Computed values

InGa4N5 [I-4] was studied in HSE, where its theoretical largest E_g near the Fermi energy equals 2.350 eV and its theoretical occupied-unoccupied gap equals 2.350 eV. Experiment gives In0.20Ga0.80N (alloy, P63mc) a band gap of 2.4 eV (film, 298 K, n-type, corrected for Fermi energy using interpolated electron mass, resonant Raman scattering).

The (11-20) surface of rhombohedral Sb [R-3m] (8.8 Å film) was studied in GGA-PBE, where its surface energy σ equals 0.33 J m⁻².

Within r²SCAN, Pb₂TeS [R-3m, No. 166] is found to have a unit-cell edge length a of 4.422 Å and a lattice constant c of 21.61 Å.

A (1 1 0) slab of TiNbCN [P4/mmm, No. 123] (film thickness 8.7 Å) was studied in r²SCAN, where its work function Φ equals 3.25 eV.

Neutral antisite selenium on the molybdenum sublattice (next to 6 S) in Sn₂Mo₂S₇Se [Pm, No. 6] (24-atom supercell, referenced to the pure elements) was studied in vdW-DF-cx (remark: doubtful: it includes the strain energy of another functional's geometry), where its formation energy E_f equals 3.94 eV.

W substituting for Zr in rock-salt ZrN [Fm-3m] (1 in 16) was studied in GGA-PBEsol, where its unit-cell edge length a equals 4.534 Å, its doped-site bond distance d_avg, averaged over the 6 nearest neighbours equals 2.251 Å and its ΔV_atom/V_atom equals -1.185 %.

A neutral vacancy on the copper sublattice in θ-CuGa₂ [P4/mmm, No. 123] (supercell of 24 atoms, under gallium-rich conditions) was studied in PET-OMAD-S (machine-learned potential), where its formation energy E_f equals 0.13 eV.

Within HSE06@PBE, the (100) surface of InAlN2 [Pmn21] (9.9 Å film) is found to have a theoretical lowest direct band-gap energy E_dir of 2.461 eV. When Al0.5In0.5N (alloy, wurtzite, P63mc) is measured, the optical gap is 2.56 eV (film, sputtered on sapphire, degenerate n-type 10^20-10^21 cm-3, Burstein-Moss shifted).

Within r²SCAN, a (0 1 0) slab of orthorhombic CaCl₂ [Pnnm, No. 58] (film thickness 9.6 Å) is found to have an electron affinity χ of 2.18 eV.

Within vdW-DF, a chlorine-on-sulfur substitution (site 3 of 4) in VW₂NbS₈ [Pmm2, No. 25] (1 of 16 replaced) (remark: doubtful) is found to have a net magnetic moment of the simulation cell (spin only) of 1.523 Bohr magnetons and a maximum site-projected spin moment of 0.580 Bohr magnetons.

Within DFT-LDA, the (010) surface of Mg5ZnO6 [Cmmm] (6.3 Å film) (remark: doubtful: it includes the strain energy of another functional's geometry) is found to have a surface energy σ of 1.17 J m⁻².

The (100) surface of Mo4Re [C2/m] (12.7 Å film) was studied in optB88-vdW, where its electronic DOS in a window of about ±0.2 eV centered on the Fermi energy equals 0.842 states/eV per atom.

A (11-20) slab of wurtzite BN (film thickness 8.9 Å) was studied in HSE06@PBE, where its IP equals 7.53 eV.

Within HSE03, I-Cu₂WS₄ is found to have a theoretical lowest direct band-gap energy E_dir of 2.472 eV.

Within HSE, a freestanding sheet of GeSb₂Se₄ [R3m, No. 160] (1-layer slab) is found to have a theoretical band gap of 0.29 eV.

Within PBE+D3, the (11-20) surface of wurtzite AlP [P63mc] (7.7 Å film) (remark: doubtful: it includes the strain energy of another functional's geometry) is found to have a surface energy σ of 1.01 J m⁻².

Within DFT-LDA, Pb4SnSe5 [I4/mmm] is found to have a formation energy of -0.51 eV/atom.

Within GGA-PBEsol, a (1 0 1) slab of TiNiSi₄ [P4/mmm, No. 123] (film thickness 9.5 Å) is found to have a work function Φ of 5.02 eV.

TaNbP₂ [Cm, No. 8] was studied in GGA-PBE, where its unit-cell edge length a equals 11.91 Å, its unit cell dimension b equals 3.341 Å, its lattice constant c equals 6.681 Å, its crystallographic density D_x equals 8.740 g/cm^3, its ⟨d_NN⟩ equals 2.538 Å and its lattice angle β of the conventional cell equals 106.3 degrees.

A (11-20) slab of HfSiC₂ [P3m1, No. 156] (film thickness 10.0 Å) was studied in DFT-LDA, where its surface energy σ equals 1.59 J m⁻².

Within PBE+D2, Pd₂Si [P-62m, No. 189] is found to have an electronic DOS in a window of about ±0.4 eV centered on the Fermi energy of 0.214 states/eV per atom.

A (1 1 0) slab of NbRuCoAl [P4mm, No. 99] (film thickness 6.5 Å) was studied in r²SCAN, where its work function Φ equals 4.63 eV.

A strontium-on-lanthanum substitution in scheelite LaNbO₄ (1 of 4 replaced) was studied in GGA-PBE, where its unit-cell edge length a equals 5.455 Å, its lattice constant c equals 11.77 Å, its doped-site bond distance d_avg, averaged over the 8 nearest neighbours equals 2.594 Å and its ΔV_atom/V_atom equals 0.908 %.

Within GGA-PBEsol, Pt4NiPd3Si8 [Pm] is found to have a Ni–neighbour distance averaged over the 10 closest atoms of 2.572 Å and a Pd–neighbour distance averaged over the 10 closest atoms of 2.648 Å.